We ran HSE on MgGa(HAsO4)(AsO4)·2H2O [No. 4] and found that its computed band gap is 5.22 eV.
When Cd5OS4 [No. 82] is calculated with r²SCAN, the computed band gap is 1.11 eV.
When Hf3SnN [No. 63] is calculated with HSE, the computed band gap is 0.00 eV.
When Cs24Pr7YO24 [Cm] is calculated with r2SCAN0 (remark: 4f levels left out), the computed band gap is 4.17 eV.
We ran evGW0 on Rb2TeCl4 [No. 139] and found that its computed band gap is 4.87 eV.
We ran HSE on ScIn3S6 [I41/amd] and found that its computed band gap is 1.80 eV.
When AgMgGaTe3 [No. 8] is calculated with HSE06+D3, the computed band gap is 1.15 eV.
When spinel ZnGa2O4 [Fd-3m] is calculated with r2SCANh, the computed band gap is 4.22 eV.